Computed values

Compound	Space group	Method	Bulk modulus [GPa]	experimental value
V6MoSe14	P63/m	r²SCAN+D4	40	-
LiCuP2N4	P2221	r2SCAN	183	-
PbSb2O6	P-31m	r2SCAN	106	-
Bi2Se2S	R-3m	r2SCAN	23	-
Al4Mo5ReN12	Amm2	r2SCAN	286	-
Cd3AsTe2	Cmc21	r²SCAN+rVV10	44	-
monoclinic hafnium(IV) nitride (Hf$_3$N$_4$)	C2/m	PBEsol	207	Hf3N4 (phase not stated): bulk modulus 227 GPa
hexagonal Hf$_5$Ge$_3$B	P6$_3$/mcm	r2SCAN	148	-
orthorhombic InAlSiTe$_4$	I222	r²SCAN+rVV10	20	-
trigonal Sc$_6$B$_8$NF	P3m1	PBEsol	177	-
SiB31P32	R3m	r²SCAN+rVV10	169	-
trigonal Hg$_3$AlAsSF$_4$	P3m1	r²SCAN+rVV10	44	-
CuCrO4	P21/m	r²SCAN+U+rVV10	65	-
MgZnAs2	Pca21	r2SCAN	59	-
trigonal Sc$_2$Zr$_2$C$_3$Cl$_2$	P$\bar{3}$m1	r²SCAN+rVV10	79	-
monoclinic rhodium gallium arsenide (Rh$_2$GaAs)	P2$_1$	r²SCAN+rVV10	117	-
tetragonal Ti-Ag-Zn-Ga compound Ti$_3$Ag$_2$ZnGa$_6$	P4/mmm	r²SCAN+rVV10	121	-
orthorhombic Ti$_4$WC$_4$N	Cmcm	r2SCAN	298	-
rhombohedral Th$_2$SiTe$_2$	R$\bar{3}$m	r²SCAN+rVV10	32	-
WSi2	C2/c	r2SCAN	235	WSi2 (I4/mmm): bulk modulus 222 GPa
tetragonal ruthenium aluminum silicide (Ru$_2$AlSi)	P4/mmm	r2SCAN	253	-
tetragonal magnesium zirconium arsenide (MgZrAs$_2$)	I4$_1$/amd	r2SCAN	88	-
monoclinic lead zirconium oxide (PbZr$_2$O$_6$)	P2$_1$/c	r2SCAN	167	-
monoclinic rhodium vanadate (RhVO$_4$)	C2/m	r²SCAN+U	179	-